Calculated properties

We ran TASK on N substituting for O, with H added, near the a-Al2O3/a-InGaZn4O7 interface (in the amorphous InGaZn4O7, 2.2 Å away from interface 1) (remark: one site in one model; one charge is only metastable; the glass itself may hold the carrier; the passivant doesn't stay bonded at the defect; includes a wider rearrangement of the stack; an unsure charge correction; its depth differs with its charge; the same calculation in HSE06 missed its lab check) and found that its defect level (+5/+4) above EV of a-InGaZn4O7 is -0.04 eV.